Calculated properties

r2SCAN+rVV10 run on CaYb(CN2)I2 [Cm] finished: electric field gradient Vzz at C = -4.20 ×10²¹ V/m², C quadrupolar asymmetry parameter ηQ = 0.07
r2SCAN+rVV10 run on BiCl3 [P-31m] finished: electron effective mass for density of states calculations = 0.89 m₀, effective conduction band density of states (300 K) = 2.1e+19 per cm³, energy distance from the lowest conduction band to the next = 0.90 eV, mh* = 1.6 m₀, mdh* = 1.5 m₀, valence band effective density of states Nv at 300 K = 4.8e+19 per cm³
DFT (r2SCAN) run on Fe2Ni3Al [Cmmm] finished: N_3d(EF) of Fe in states/(eV·Fe atom) = 0.64, N_3d(EF) of Ni in states/(eV·Ni atom) = 0.36, N_3p(EF) of Al in states/(eV·Al atom) = 0.21
r2SCAN+rVV10 run on AuInCl4 [I-4] finished: mean atomic volume = 27.2 Å3/atom
DFT (r2SCAN) run on Sc2CuGa [Fm-3m] finished: elastic shear modulus = 52.5 GPa, modulus of elasticity = 132 GPa, Poisson's coefficient ν = 0.26, density = 5.18 g/cc, bulk modulus of elasticity = 92.4 GPa, AU = 0.48
DFT (r2SCAN) run on Sc2ZrAlO [P4/mmm] finished: N_3d(EF) of Sc in states/(eV·Sc atom) = 0.78, N_4d(EF) of Zr in states/(eV·Zr atom) = 1.02, N_3p(EF) of Al in states/(eV·Al atom) = 0.082, N_2p(EF) of O in states/(eV·O atom) = 0.056
r2SCAN with spin–orbit coupling run on SrInMoF6 [P-31c] finished: magnetization due to electron spin = 0.21 T
DFT (r2SCAN) run on CuZnF5 [P21/c] finished: magnetization M = 0.00 μB/atom
r2SCAN+rVV10 run on Ba6PSe2I3 [C2/m] finished: bandgap calculated with spin–orbit coupling (SOC) = 0.00 eV
DFT (r2SCAN) run on CaYAuSe3 [Pnma] finished: heat of formation = -1.64 eV/atom
r2SCAN+rVV10 run on Y3Sb2S [P-3m1] finished: closest Y–S contact distance = 2.87 angstrom, closest Y–Sb contact distance = 3.03 angstrom
r2SCAN+rVV10 run on C5H6N3NaO7 [P21/m] finished: ⟨V_Bader⟩(Na) = 8.7 Å^3, ⟨V_Bader⟩(C) = 8.2 Å^3, ⟨V_Bader⟩(O) = 16.2 Å^3, ⟨V_Bader⟩(N) = 10.0 Å^3, ⟨V_Bader⟩(H) = 2.8 Å^3
DFT (r2SCAN) run on Y5AgZn2 [I4/mcm] finished: yttrium 4d occupation number per atom = 2.2, EF-referenced center of mass of the occupied Y 4d partial DOS = -1.27 eV, silver 4d occupation number per atom = 9.7, EF-referenced center of mass of the occupied Ag 4d partial DOS = -5.17 eV, zinc 3d occupation number per atom = 9.9, EF-referenced center of mass of the occupied Zn 3d partial DOS = -7.20 eV
DFT (r2SCAN) run on Ti2Ni2Sn [Cmmm] finished: N_3d(EF) of Ti in states/(eV·Ti atom) = 0.80, N_3d(EF) of Ni in states/(eV·Ni atom) = 0.31, N_5s(EF) of Sn in states/(eV·Sn atom) = 0.029, N_5p(EF) of Sn in states/(eV·Sn atom) = 0.21
DFT (r2SCAN) run on Sc2AgGa2 [C2/m] finished: R(450 nm) = 41 %, R(550 nm) = 47 %, R(633 nm) = 49 %, R(650 nm) = 50 %
DFT (r2SCAN) run on TiPd6Au [P4/mmm] finished: elastic shear modulus = 57.4 GPa, modulus of elasticity = 156 GPa, Poisson's coefficient ν = 0.36, density = 12.1 g/cc, bulk modulus of elasticity = 185 GPa, AU = 1.6